SiHCl2 adsorbate on RhSi(011) in the MnP structure type (axis setting b < a < c), Si-terminated and precovered with 8.8 Cl atoms per nm², 1.58 nm² cell by rev-vdW-DF2 (remark: the layer rearranges into a higher form than its reference, and a lower one may exist; an adsorbed state may be short-lived) -> shortest bond from adsorbate Cl to surface Si 2.23 Å, shortest bond from adsorbate Si to surface Rh 2.32 Å, shortest bond from adsorbate H to surface Rh 1.83 Å, longest Cl-Si bond length within the adsorbate 2.35 Å, Si-H bond length within the adsorbate 1.61 Å